First-principles data

crystal	system	theory	remark	density of atomic contacts across the interface between film-side Hf and electrode-side Al [per nm²]	minimum Hf(film)–Al(electrode) interatomic distance d<sub>min</sub> [angstrom]	mean contact distance between the film's hafnium and the electrode's aluminum atoms [angstrom]
short-circuited Al(110)/Pca2_1-Hf<sub>0.5</sub>Zr<sub>0.5</sub>O<sub>2</sub>(001)/Al(110) heterostructure	8 cation planes thick, ordered alloy, fcc Al strained to fit the film, abrupt single-domain model, polarization counted from cubic fluorite, at the interface that the polarization points toward	r2SCAN+rVV10	not checked against measurements; the electrode is strained by up to 6.9%; an electrode reconstructed	12.6	2.85	3.11